## glassy In2O3, In atom (with a share of the trapped electrons; neighbours O at 2.07, 2.13 and 2.32 Å; nearest metal In at 2.99 Å; 2.37 Å from the defect) at an O vacancy holding one H (charge -1; as H on metal; the missing O was bonded to 3 In; nearest metals In at 2.1 Å, In at 2.4 Å, In at 2.5 Å, In at 3.2 Å and In at 3.6 Å)
HSE06 ΔSCF on r²SCAN geometries results
remark: not checked against measurements; a learned potential made the glass; it may ionize in a larger cell; metals trap two of the electrons, and in HSE06 such forms are almost never as stable as charge +1; includes a lasting rearrangement of the glass; without the cell's charged background, about 0.2 eV higher per unit of positive charge
In 3d chemical shift in binding energy, referenced to the average of all In sites in the defect-free film: -0.68 eV

## glassy InGaZnO4, In atom (neighbours O at 2.04, 2.08, 2.11, 2.14 and 2.19 Å; nearest metal Ga at 2.93 Å; 3.88 Å from the defect) at an O vacancy (charge +2; the missing O was bonded to 1 In and 2 Ga; nearest metals In at 2.1 Å, Ga at 2.6 Å, Ga at 2.7 Å, Ga at 2.8 Å and Zn at 3.0 Å)
LAK ΔSCF on r²SCAN geometries results
remark: not checked against measurements; a learned potential made the glass; includes a lasting rearrangement of the glass; without the cell's charged background, about 0.2 eV higher per unit of positive charge
In 3d chemical shift in binding energy, referenced to the average of all In sites in the defect-free film: -0.18 eV

## amorphous In-Ga-Zn oxide (In:Ga:Zn = 1:1:4), In atom (neighbours O at 2.02, 2.12, 2.14, 2.17 and 2.26 Å; nearest metal Zn at 3.02 Å), defect-free, quenched sample 2
HSE06 ΔSCF on r²SCAN geometries results
remark: not checked against measurements; a learned potential made the glass
In 3d chemical shift in binding energy, referenced to the average of all In sites in the defect-free film: -0.23 eV

## amorphous oxide with a metal composition of In:Ga:Zn = 3:1:1, In atom (neighbours O at 2.08, 2.20, 2.22, 2.25 and 2.46 Å; H at 1.79 Å; nearest metal Zn at 2.87 Å; 1.79 Å from the defect) at interstitial H (charge -1; as H on metal; nearest metals In at 1.8 Å, Zn at 1.9 Å, Ga at 2.7 Å, In at 2.9 Å and In at 3.3 Å)
LAK ΔSCF on r²SCAN geometries results
remark: not checked against measurements; a learned potential made the glass; usually not the lowest form at this charge; without the cell's charged background, about 0.2 eV higher per unit of positive charge
In 3d chemical shift in binding energy, referenced to the average of all In sites in the defect-free film: -0.35 eV

## a-InZnO (In:Zn = 1:2), In atom (with a share of the trapped electrons; neighbours O at 2.15, 2.21, 2.24 and 2.62 Å; nearest metal Zn at 2.62 Å; 3.01 Å from the defect) at interstitial H (charge -1; as a hydroxyl; nearest metals Zn at 2.3 Å, Zn at 2.6 Å, Zn at 2.6 Å, Zn at 2.6 Å and Zn at 2.7 Å)
HSE06 ΔSCF on r²SCAN geometries results
remark: not checked against measurements; a learned potential made the glass; it may ionize in a larger cell; metals trap two of the electrons, and in HSE06 such forms are almost never as stable as charge +1; without the cell's charged background, about 0.2 eV higher per unit of positive charge
In 3d chemical shift in binding energy, referenced to the average of all In sites in the defect-free film: -0.43 eV

## amorphous oxide with a metal composition of In:Ga:Zn = 4:2:3, In atom (with a share of the trapped electrons; neighbours O at 2.05, 2.18, 2.25, 2.29 and 2.35 Å; nearest metal In at 2.99 Å; 1.94 Å from the defect) at an O vacancy (charge 0; the missing O was bonded to 3 In and 1 Zn; nearest metals In at 1.9 Å, In at 2.2 Å, Zn at 2.3 Å, In at 2.3 Å and Zn at 3.2 Å)
HSE06 ΔSCF on r²SCAN geometries results
remark: not checked against measurements; a learned potential made the glass; it may ionize in a larger cell
In 3d chemical shift in binding energy, referenced to the average of all In sites in the defect-free film: -0.84 eV

## amorphous oxide with a metal composition of In:Ga:Zn = 4:1:1, In atom (neighbours O at 2.02, 2.06, 2.08 and 2.09 Å; nearest metal Ga at 3.24 Å), undefected host, quenched structure no. 4
HSE06 ΔSCF on r²SCAN geometries results
remark: not checked against measurements; a learned potential made the glass
In 3d chemical shift in binding energy, referenced to the average of all In sites in the defect-free film: 0.40 eV

## amorphous oxide with a metal composition of In:Ga:Zn = 10:1:1, In atom (with a share of the trapped electrons; neighbours O at 2.08, 2.16, 2.30 and 2.34 Å; nearest metal Ga at 3.25 Å; 1.74 Å from the defect) at an O vacancy (charge 0; the missing O was bonded to 4 In; nearest metals In at 1.7 Å, In at 2.3 Å, In at 2.6 Å, In at 2.7 Å and Ga at 3.4 Å)
HSE06 ΔSCF on r²SCAN geometries results
remark: not checked against measurements; a learned potential made the glass; it may ionize in a larger cell
In 3d chemical shift in binding energy, referenced to the average of all In sites in the defect-free film: -0.90 eV

## amorphous Al2O3 on an amorphous In3GaZn2O8 substrate, In atom (bonded to 6 O at 2.07 to 2.46 Å; 6.8 Å into the amorphous In3GaZn2O8 from the interface) in a stack
HSE06 ΔSCF results
remark: atoms' shifts narrowly missed their lab check; one small model of the interface
ΔBE(In 3d) vs. the amorphous In3GaZn2O8 interior mean: -0.01 eV

## amorphous oxide with a metal composition of In:Ga:Zn = 3:1:2, In atom (with a share of the trapped electrons; neighbours O at 2.15, 2.15, 2.20 and 2.54 Å; nearest metal Ga at 2.84 Å; 1.81 Å from the defect) at an O vacancy (charge 0; the missing O was bonded to 2 In and 1 Ga; nearest metals Ga at 1.5 Å, In at 1.8 Å, In at 2.5 Å, Ga at 3.4 Å and Zn at 3.5 Å)
LAK ΔSCF on r²SCAN geometries results
remark: not checked against measurements; a learned potential made the glass
In 3d chemical shift in binding energy, referenced to the average of all In sites in the defect-free film: 0.05 eV

## amorphous oxide with a metal composition of In:Ga:Zn = 5:1:3, In atom (with a share of the trapped electrons; neighbours O at 2.15, 2.18, 2.18 and 2.23 Å; nearest metal Ga at 2.99 Å; 2.12 Å from the defect) at an O vacancy (charge 0; the missing O was bonded to 2 In, 1 Ga and 1 Zn; nearest metals Ga at 1.8 Å, In at 2.1 Å, In at 2.1 Å, Zn at 2.5 Å and Ga at 3.5 Å)
HSE06 ΔSCF on r²SCAN geometries results
remark: not checked against measurements; a learned potential made the glass
In 3d chemical shift in binding energy, referenced to the average of all In sites in the defect-free film: -0.29 eV